{"compound": "NbSiTe", "space_group": "#129", "method": "r²SCAN+rVV10", "unscreened intraband plasma energy [eV]": 3.51, "lowest principal unscreened plasma frequency [eV]": 1.71, "lowest-energy plasmon [eV]": 18.81, "solar absorptance of an opaque sample [%]": 57, "luminous transmittance of a 10 nm thick film [%]": 32, "hyperbolic spectral bandwidth Δ(ħω) [eV]": 0.00}